DFT results

## ZrIr₂Pt (P4/mmm)
PBEsol results
density of states N(E) averaged over approximately EF ± 0.2 eV: 0.472 states/eV per atom
mean magnitude of the group velocity on the Fermi surface: 5.821 10⁵ m/s
shear modulus (VRH average): 166.7 GPa
Young's modulus (Voigt–Reuss–Hill average): 418.6 GPa
elastic stiffness constant C11: 460.4 GPa
elastic stiffness constant C12: 186.1 GPa

## Nb₂CrMn₃Ru₆ (C2/m)
HSE06 results
magnetic moment per atom: 1.2 μB per atom

## CoNb₂O₆ (P4₂/mnm)
r2SCAN+rVV10 results
largest single-site spin moment (m_max): 2.626 Bohr magnetons

## ErCuO3 (R-3c)
OFR2 results
remark: not the ground state
density of states N(E) averaged over approximately EF ± 0.2 eV: 0.242 states/eV per atom
electron spin polarization in an energy window around EF: -2.45 %
largest single-site spin moment (m_max): 2.852 Bohr magnetons

## Ti2Cu3 (I4/mmm), -1% biaxial strain in the (001) plane
HSE06 results
density of states N(E) averaged over approximately EF ± 0.2 eV: 0.379 states/eV per atom
electron spin polarization in an energy window around EF: -21.93 %

## Y₂ScZn₆Al₆ (Fmmm)
HSE06 results
calculated band gap: 0.0 eV

## CsTlIn₂ICl₃ (Pm)
PBEsol results
ΔHf: -1.0 eV atom⁻¹

## AgCu₂SbSe₄ (I-42m)
PBEsol results
density of states N(E) averaged over approximately EF ± 0.2 eV: 0.223 states/eV per atom
shear modulus (VRH average): 18.31 GPa
Young's modulus (Voigt–Reuss–Hill average): 50.17 GPa
elastic stiffness constant C11: 79.24 GPa
elastic stiffness constant C12: 58.62 GPa
elastic stiffness constant C13: 56.35 GPa

## NaInO2 (R-3m), -1.6% uniaxial strain along [1-100]
HSE06 results
calculated lowest direct bandgap: 3.665 eV
energy relative to the unstrained structure: 2.214 meV/atom
σ_uniaxial (tensile > 0): -3.325 GPa
expt.: unstrained NaInO2 (R-3m): band gap 3.9 eV (powder)

## MnGeBr4 (C2/m)
rVV10 results
ΔHf: -0.9 eV atom⁻¹

## LaCuAuGe₂ (I-4m2)
PBEsol results
remark: without LO-TO splitting
highest-frequency Γ mode without LO–TO splitting: 246 cm^-1

## BaCaNH (P6₃mc)
HSE06 results
calculated band gap: 2.7 eV